First-principles data

PBEsol predicts that tantalum niobium vanadium nitride (TaNbVN3) in P3m1, no. 156 ((0001) biaxial strain, ε_∥ = +1.5%, ε_⊥ = 0) has a DOS within ~0.2 eV of E_F of 0.144 states/eV per atom, an E(ε) − E(0) of 10.77 meV per atom and a ⟨σ_∥⟩ (tension positive) of 11.67 GPa.